Simulation summary

compound	system	functional	remark	result
the aqueous cleavage of the Si-O bond of Si(OH)2F-OSi(OH)3 (a cluster model of SiO2) by acetic acid	3 further explicit waters, etchant at 1 mol/L, associative path	ωB97M-V/C-PCM//B3LYP-D4	this method missed its lab check; the change with temperature is unreliable	log10 of the per-bond transition state theory rate in s⁻¹ at 80 °C in 1 M etchant -0.6
SiH2-Si bond cleavage on model Si(100) (edge of a Si10 cage, H caps, etching species: HF, solvent: water)	direct reaction in 1 M etchant without forming an adduct, 3 extra explicit solvent waters	ωB97M-V/C-PCM//B3LYP-D4	this method missed its lab check; the change with temperature is unreliable	log10 of the per-bond transition state theory rate in s⁻¹ at 80 °C in 1 M etchant -6.1
breaking of the Sc-O bond in a cluster model of Sc2O3, Sc(OH)F(H2O)-OSc(OH)2(H2O), on reaction with F⁻ in the aqueous phase	1 M etchant, 3 more waters treated explicitly, bond from the metal to the incoming group forms first	PBE0-D3(BJ)/SMD//B3LYP-D4	this method missed its lab check; the change with temperature is unreliable; the metal has fewer neighbors than in many solids, so may react far more easily than its film; the metal may hold too few waters; ωB97M-V's barriers on metals are below measured ones; forms with a further bridge, which can be much lower, were left out	log10 of the per-bond transition state theory rate in s⁻¹ at 80 °C in 1 M etchant 6.0
aqueous-phase oxidation of Ge(GeH3)2(OH)-SiH3 (a model cluster for SiGe) with H2O2 at the Ge-Si bond	1 M etchant, +3 explicit H2O, multi-step oxidation	LC-ωPBE-D3(BJ)/SMD//B3LYP-D4	this method missed its lab check; the change with temperature is unreliable; ωB97M-V's barriers for Ge and SiGe are far above those from measured etch rates	log10 of the per-bond transition state theory rate in s⁻¹ at 80 °C in 1 M etchant -7.3
H3O⁺-assisted cleavage of the Si–O bond by HF in water for the Si(OSiH3)3-OH cluster model of SiO2	3 extra explicit H2O, [preassociated etchant] = 1 M, associative mechanism	DLPNO-CCSD(T)/CBS//B3LYP-D4 plus ωB97M-V/SMD solvation	this method missed its lab check; the change with temperature is unreliable	log10 of the Eyring rate constant per bond (s⁻¹) at 80 °C and 1 M preassociated etchant -1.1
the aqueous cleavage of the Si-O bond of Si(OH)3-OSi(OH)3 (a cluster model of SiO2) by H2O2 (keeping its O-O bond)	3 further explicit waters, etchant at 1 mol/L, associative path	PBE0-D3(BJ)/SMD//B3LYP-D4	this method missed its lab check; the change with temperature is unreliable	log10 of the per-bond transition state theory rate in s⁻¹ at 80 °C in 1 M etchant -0.2
neutral aqueous hydrolysis of the Si-O bond in the HSQ model cluster SiH3-OSiH3	neat H₂O, associative path, 3 added explicit H₂O	DLPNO-CCSD(T)/CBS//B3LYP-D4 plus ωB97M-V/SMD solvation	this method missed its lab check; the change with temperature is unreliable	log10 k (Eyring, per bond, k in s⁻¹, 80 °C, pure water) -3.6; log10 k (Eyring, per bond, k in s⁻¹, 160 °C, pure water) -2.1
Si(NH2)3-NH2 + H2O reaction in aqueous solution (H2PO4⁻-assisted Si–N cleavage, silicon nitride cluster model)	3 additional explicit water molecules, 1 M etchant, associative mechanism	LC-ωPBE-D3(BJ)/SMD//B3LYP-D4	this method missed its lab check; the change with temperature is unreliable; ωB97M-V's Si-N barriers are far below those from measured etch rates	log10 of the per-bond transition state theory rate in s⁻¹ at 80 °C in 1 M etchant 1.7; log10 of the per-bond transition state theory rate in s⁻¹ at 160 °C in 1 M etchant 3.8